formula, space group, functional, result
Cu2GeTeS2, "Cc, #9", "the study of doping limits (r²SCAN, against HSE06's band edges)", p-type pinning energy relative to the VBM -0.48 eV; n-type doping limit below the CBM 0.43 eV
ZnHg2S3, "Cmc21, #36", HSE06, volume per atom 23.7 Å³/atom